DFT results

We ran r²SCAN on CsVN2 (space group No. 71) and found that its calculated density is 3.85 g/cm^3, its energy above the convex hull of competing phases is 143 meV per atom and its atomisation energy per atom is 4.55 eV per atom. We ran r²SCAN+U on Dy4HfMo3O14 (space group No. 148) and found that its calculated density is 8.09 g/cm^3 and its energy above the convex hull of competing phases is 11 meV per atom. When GaAl7Sb8 (space group F-43m) is calculated with r²SCAN+rVV10, the calculated density is 4.40 g/cm^3, the energy above the convex hull of competing phases is 1 meV per atom and the atomisation energy per atom is 3.46 eV per atom. When Ba4Y3AgAl4O15 (space group No. 186) is calculated with r²SCAN, the calculated density is 5.62 g/cm^3, the energy above the convex hull of competing phases is 38 meV per atom and the atomisation energy per atom is 6.18 eV per atom. When MgRhIn (space group No. 131) is calculated with r²SCAN, the calculated density is 6.63 g/cm^3, the energy above the convex hull of competing phases is -34 meV per atom, the atomisation energy per atom is 3.70 eV per atom and the DOS at the Fermi level is 0.31 per eV per atom. We ran r²SCAN on Pt5HgZn4 (space group P4/m) and found that its calculated density is 15.99 g/cm^3, its energy above the convex hull of competing phases is 53 meV per atom, its atomisation energy per atom is 3.93 eV per atom and its DOS at the Fermi level is 0.23 per eV per atom. We ran r²SCAN+U on Ra2SrMoO6 (space group No. 148) and found that its calculated density is 7.44 g/cm^3 and its energy above the convex hull of competing phases is -59 meV per atom. We ran optB86b-vdW on Pd2Pt (space group Immm) and found that its calculated density is 15.02 g/cm^3, its energy above the convex hull of competing phases is 13 meV per atom and its DOS at the Fermi level is 2.26 per eV per atom. We ran r²SCAN+U+rVV10 on TiWCl6 (space group No. 162) and found that its calculated density is 3.71 g/cm^3 and its energy above the convex hull of competing phases is 35 meV per atom. We ran r²SCAN on xenotime yttrium orthophosphate (space group No. 141) and found that its calculated density is 4.25 g/cm^3, its energy above the convex hull of competing phases is -193 meV per atom and its atomisation energy per atom is 6.45 eV per atom. Experimentally, YPO4 (I41/amd) has a density of 4.307 g/cm³ (xenotime (zircon type), 299 K, X-ray diffraction). We ran r²SCAN+rVV10 on AgScSe2 (space group No. 160) and found that its calculated density is 5.51 g/cm^3, its energy above the convex hull of competing phases is 25 meV per atom and its atomisation energy per atom is 4.46 eV per atom. Experimentally, AgScSe2 (orthorhombic, AgErSe2 type, P212121) has a density of 5.33 g/cm³ (X-ray density). We ran r²SCAN+U on K2GaVO4 (space group No. 61) and found that its calculated density is 3.51 g/cm^3 and its energy above the convex hull of competing phases is 74 meV per atom.